r2SCAN+rVV10 run on Ni substitution at W paired with a neighbouring H adatom, free-standing 2D 2H-WS₂ (remark: a lower bound, as the guest's own compounds aren't counted; not checked against measurements) finished: formation energy when neutral (W-rich, with Ni from fcc Ni and H from H2 gas) = 4.01 eV, formation energy when neutral (S-rich, with Ni from fcc Ni and H from H2 gas) = 1.46 eV
BEEF-vdW on rev-vdW-DF2 geometries run on bare Al(111), ordered monolayer of the phosphonic acid C18H39O3P (R-PO(OH)2 → RPO3H* + ½ H2, R = octadecyl), 4.15 molecules per nm², 2 per cell (remark: not checked against measurements) finished: bare-surface work function Φ_0 = 4.27 eV
HSE06-D3(BJ)//r2SCAN+rVV10 run on 2 × 1 H-covered (001) surface of cubic 3C-SiC, reaction NH2(g) + H* → NH3(g) (abstraction by a radical) at a surface Si atom, lateral cell area of 1.52 nm² (remark: not checked against measurements) finished: ΔE_rxn from the separated reactants to the separated products = -1.08 eV, reaction energy from separated reactants to adsorbed products, before desorption = -1.23 eV, desorption energy of the volatile product = 0.15 eV
ωB97M-V/SMD//B3LYP-D4 run on transition state in the aqueous oxidation of the Si-Ge bond of SiH2(GeH3)-GeH3 (a cluster model of SiGe) by HOCl, 3 further explicit waters, etchant at 1 mol/L, one-step oxidation; at this point: Si-O forms, Ge-O forms, Si-Ge breaks, O-Cl breaks and H transfer finished: WBI of the Si–Ge bond to the leaving group = 0.77, charge of the central Si in Knizia's intrinsic atomic orbital scheme = 0.52 e, net atomic charge of the leaving Ge from IAO population analysis = 0.18 e, Wiberg index for the partially formed Si-O bond = 0.40
BEEF-vdW on rev-vdW-DF2 geometries run on clean iridium (111) surface, ordered monolayer of the thiol C12H23F3S (R-SH → RS* + ½ H2, R = 12,12,12-trifluorododecyl), molecules packed at 4.49 per nm², 2 to a cell (remark: not checked against measurements; a thicker slab probably binds a little more strongly) finished: energy change per molecule on reaction of the gas with the uncoated surface (negative if energy is released) = -2.09 eV
RPBE run on Mg migration along the Σ9 (221)[11̄0] symmetrical tilt grain boundary in fcc Cu (remark: the same calculation in r2SCAN missed its lab check; may depend on the cell's width) finished: Mg interstitial/interstitialcy migration energy, [11̄0] direction = 0.50 eV, Mg interstitial/interstitialcy migration energy, [114̄] direction = 0.75 eV
PBE0-D3(BJ)//ωB97X-D3(BJ) run on gaseous PdF(hfac), name: fluoro(hexafluoroacetylacetonato)palladium (remark: not checked against measurements) finished: first vertical ionization energy = 10.00 eV, first adiabatic ionization energy = 9.84 eV, VEA = 2.62 eV, adiabatic EA = 3.16 eV, negative-ion vertical detachment energy = 3.96 eV
r2SCAN+rVV10 run on wurtzite Al0.75Sc0.25N with Mg on 2.08% of the cation sites and Hf on 2.08% of the cation sites, stress-free, one quasi-random Al34Sc12HfMgN48 cell, uniform polarization reversal through the layered hexagonal structure finished: mean displacement of the anion sublattice relative to the cation sublattice = 1.085 Å, average effective charge carried by an anion during switching = -3.00 e
RPBE on r2SCAN geometries run on AuAl2 in Fm-3m, Mo migration by the vacancy mechanism, on Al's site, paired with a vacancy of Al (remark: not checked against measurements; may not be converged with the cell's size; a moment differs between the k-meshes) finished: E_b(solute–vacancy), with E_b > 0 for attraction = 1.38 eV
transition-state theory on HSE06-D3(BJ)//r2SCAN+rVV10 run on α-cristobalite SiO₂(101) surface with 4.9 single silanol groups/nm², reaction Si-O-H* + GaMe3 → Si-O-GaMe2* + CH4 (next cycle's ligand exchange; following O-H* + SiCl4 → O-SiCl3* + HCl and then O-SiCl3* + H2O → O-SiCl2(OH)* + HCl and then O-SiCl2(OH)* + H2O → O-SiCl(OH)2* + HCl and then O-SiCl(OH)2* + H2O → O-Si(OH)3* + HCl; the grafted Si is bonded to one O of the surface), lateral cell size 1.63 nm² (remark: r2SCAN+rVV10 missed its lab check on barriers) finished: base-10 log of the elementary-step rate constant, in s⁻¹, from the adsorbed initial state at 300 °C = 6.8, base-10 log of the elementary-step rate constant, in s⁻¹, from the adsorbed initial state at 400 °C = 7.7
DFT-PBEsol run on baddeleyite (zirconia), Hfᵢ diffusion, path: the lowest for long-range travel along one line, charge +2 (remark: not checked against measurements) finished: E_mig = 2.39 eV
r2SCAN with semicore states run on amorphous In-Ga-Zn oxide (In:Ga:Zn = 1:3:2), O atom (bonded to 1 In and 2 Ga at 1.86 to 2.21 Å), defect-free, quenched sample 8 (remark: such values missed their lab check; a learned potential made the glass) finished: C_Q (e²qQ/h) of ¹⁷O = 3.83 MHz
RPBE//r2SCAN+rVV10 run on HfF₄(1̄11) facet, reaction HfH* + F* + SiH4(g) → HfH2* + SiH3F(g) at a top Hf atom (originally bonded to 6 F), A = 1.78 nm² per surface cell (remark: not checked against measurements) finished: reaction energy ΔE for taking up the ligand = 1.06 eV
DFT-r2SCAN run on gallium nitride, Al-for-Ga substitution (AlGa), charge 0, C3v symmetry, atom: the defect's Al, with 4 N as neighbours finished: ω_E (stiffest axis, all other atoms clamped) = 468 1/cm, middle principal Einstein frequency of the atom with the rest of the lattice held fixed = 467 1/cm, single-atom vibrational frequency in the softest direction with all other atoms frozen = 453 1/cm
DFT-r2SCAN run on Ti substituting for Al at the coincidence interface of Al3Sc(111) with Ti(0001), solute coverage 1 atom per 0.87 nm², 1:4 coincidence cell, 0° rotation, Ti strained -1.6% and -1.6% (remark: not checked against measurements; an idealized interface, with no sites tried inside the Ti; the conductor would break within itself first) finished: E_FS^seg, bulk Al₃Sc substitutional site to Al₃Sc fracture surface (negative if bound) = 0.00 eV
optB88-vdW//rev-vdW-DF2 run on decomposition of surface-bound CH₃NCH₂ to surface-bound CH₂NCH₂ and hydrogen adatom on Pt(111) (remark: not checked against measurements) finished: ΔE_rxn (species adsorbed separately) = 0.09 eV